Calculated properties

Formula & Symmetry & Case & Method & Remark & Result \\
\hline
CaLaS2(1 1 0) surface & P4/mmm, no. 123 & 8.6 Å film & HSE06 & - & computed bandgap 0.00 eV \\
Pb3Zr2TiO9 & Cm, no. 8 & Bi_Pb defect (7-fold site), 1 in 9 & AM05 & doubtful: it includes the strain energy of another functional's geometry & substitution energy 1.64 eV \\
Mn3V3Si2 & Pn-3m, no. 224 & - & LDA & doubtful & magnetic moment 0.16 μB per atom \\
W2Mo3S9Se & - & neutral V_S defect (site 6 of 9) in a sheet, 30-atom cell, from the pure elements & PBEsol & - & formation energy 3.06 eV \\
CuBi4Te7 & P-3m1, no. 164 & Ti_Bi defect (site 2 of 2), 1 in 12 & rVV10 & - & DOS within ~0.4 eV of E_F 0.539 states/eV per atom \\
W2MoSe4Te2 & Cm & - & r2SCAN+D3(BJ) & - & hole effective mass (harmonic mean over directions) 0.951 m0 \\
InGaAl2N4 & Amm2 & neutral In vacancy, 32-atom cell, from the pure elements & optB88-vdW & doubtful: it includes the strain energy of another functional's geometry & formation energy 5.27 eV \\
Y4BiTe3 & I4/mmm, no. 139 & - & PBEsol & - & mean atomic volume 28.6 Å³/atom \\
TiPdSi(0 1 0) surface & Pnma, no. 62 & 7.5 Å film & HISS+SOC & doubtful: it includes the strain energy of another functional's geometry & surface energy per unit area 2.44 J/m^2 \\
Ba8IrO2 & P-1, no. 2 & neutral C_i defect, 33-atom cell, from the pure elements & optB88-vdW & doubtful: it includes the strain energy of another functional's geometry & formation energy 1.50 eV \\
TiMo2Al2 & - & (100) film, about 10 Å thick (on the ordered crystal's own axes) & rVV10 & - & DOS within ~0.2 eV of E_F 0.727 states/eV per atom \\
BaMoSbO6 & P312, no. 149 & neutral Ba_i defect, 27-atom cell & SCAN & - & DOS within ~0.4 eV of E_F 0.277 states/eV per atom \\
In4Ga4P7As & Cm, no. 8 & - & r2SCAN & - & unit-cell parameter a 13.43 angstrom; cell parameter along the b axis 4.034 angstrom; lattice parameter c 13.97 angstrom; lattice angle β of the conventional cell 100.0 degrees \\
Mg3Gd(1 1 0) surface & Fm-3m, no. 225 & 7.7 Å film & PBEsol+U & not the ground state & workfunction 3.66 eV \\
ScNiAlN & P4/nmm, no. 129 & - & r2SCAN & - & mean atomic volume 12.8 Å³/atom \\
Mg8Ag2In(0 1 0) surface & Imm2, no. 44 & 21.3 Å film & HISS & - & computed bandgap 0.00 eV \\
In2SnTeO8 & Cmmm, no. 65 & - & HISS+SOC & - & computed bandgap 3.55 eV \\
Ca2MgCu3Sn4 & C222, no. 21 & Hf_Ca defect, 1 in 6 & r2SCAN & - & unit-cell parameter a 6.079 angstrom; cell parameter along the b axis 6.065 angstrom; lattice parameter c 11.73 angstrom; mean dopant-site bond length (CN = 16) 3.429 angstrom; relative change in mean atomic volume -2.307 % \\
HfPd2Au6 & - & (100)-oriented slab, about 12 Å thick (on the ordered crystal's own axes), with Cu for the outermost Au & PBEsol & - & workfunction 4.63 eV \\
ScTiP(0 0 1) surface & P4/nmm, no. 129 & 14.1 Å film & HSE06 & - & computed bandgap 0.00 eV \\
Ru2Co3Al5 & P4/mmm & (101) surface, 11.3 Å film & r2SCAN & - & workfunction 3.92 eV \\
Li2ZnGeSe4 & Pc & Cd substituting for Li (site 1 of 2), 1 in 8 & HSE06 & doubtful: it includes the strain energy of another functional's geometry & substitution energy 2.34 eV \\
NbW2MoS8 & Pmm2, no. 25 & - & rev-vdW-DF2 & - & unit-cell parameter a 3.211 angstrom; cell parameter along the b axis 12.18 angstrom; lattice parameter c 5.564 angstrom \\
nickel aluminate & Fd-3m, no. 227 & Zn_Al defect, 1 in 16 & r2SCAN & doubtful: the cells may be in different spin or electronic states, so their differences needn't come from the stated change & relative change in mean atomic volume 1.028 % \\
Ti2NiAl(1 0 0) surface & I4/mmm, no. 139 & 6.2 Å film & HSE06 & - & computed bandgap 0.00 eV \\
Hf2ZnC & P6_3/mmc, no. 194 & - & r2SCAN+SOC & doubtful: it includes the strain energy of another functional's geometry & ΔH_f -0.64 eV atom⁻¹ \\
Fe4Co5Ni7 & P2/m, no. 10 & neutral V_Fe defect (site 4 of 4), 32-atom cell, from the pure elements & r2SCAN & - & formation energy 2.25 eV \\
Co2VSiGe & Cmcm, no. 63 & - & PBEsol & - & DOS within ~0.4 eV of E_F 0.982 states/eV per atom; spin polarization near E_F 6.31 %; maximum spin magnetic moment on a single atom 0.358 μ_B; energy relative to the composition-weighted average of Co2VSi2 and Co2VGe2 in their I4/mmm forms 3.820 meV per atom \\
MnIr2Al4 & R-3m & (0001) surface, 6.7 Å film & rev-vdW-DF2 & - & computed bandgap 0.00 eV \\
Sc4Pd2Al(0001) surface & R-3m, no. 166 & 22.0 Å film & r2SCAN & - & DOS within ~0.2 eV of E_F 0.642 states/eV per atom \\
Ga3Al3N5P & Cm, no. 8 & - & PBEsol & - & DOS within ~0.4 eV of E_F 0.029 states/eV per atom \\
CoTiRhSe4 & Cm, no. 8 & - & HSE06 & - & maximum spin magnetic moment on a single atom 1.892 μ_B \\